[r2SCAN ΔSCF] wurtzite AlN (space group P63mc), Ga on Al's site next to Si on Al's site, charge -1, atom: Ga with 4 N at 2.08 to 2.62 Å, part of the defect (remark: such values missed their lab check, which had only other elements): ΔEB(Ga 2p) relative to Ga_Al (q = 0) = -1.48 eV, Ga 2p initial-state CLS vs. Ga_Al (q = 0) = -1.13 eV, final-state contribution to the Ga 2p core-level shift relative to Ga on the Al site in charge state 0 = -0.35 eV
[HSE06 ΔSCF on r2SCAN geometries] amorphous-phase Ga2O3, Ga atom (neighbours O at 1.81, 1.87 and 1.90 Å; H at 1.59 Å; nearest metal Ga at 3.12 Å; 1.59 Å from the defect) at an O vacancy holding one H (charge +1; as H on metal; the missing O was bonded to 3 Ga; nearest metals Ga at 2.0 Å, Ga at 2.0 Å, Ga at 2.2 Å, Ga at 3.1 Å and Ga at 3.3 Å) (remark: not checked against measurements; a learned potential made the glass; without the cell's charged background, about 0.2 eV higher per unit of positive charge): Ga 2p core-level shift (CLS) from the mean Ga binding energy in the pristine film = 0.00 eV
[r2SCAN ΔSCF] amorphous In-Ga oxide (In:Ga = 1:5), Ga atom (neighbours O at 1.84, 1.85 and 1.89 Å; H at 1.57 Å; nearest metal Ga at 2.95 Å; 1.57 Å from the defect) at an O vacancy holding one H (charge -1; as H on metal; the missing O was bonded to 3 Ga; nearest metals Ga at 1.4 Å, Ga at 1.9 Å, Ga at 2.0 Å, Ga at 3.2 Å and Ga at 3.5 Å) (remark: not checked against measurements; a learned potential made the glass; metals trap two of the electrons, and in HSE06 such forms are almost never as stable as charge +1; without the cell's charged background, about 0.2 eV higher per unit of positive charge): Ga 2p core-level shift (CLS) from the mean Ga binding energy in the pristine film = -0.45 eV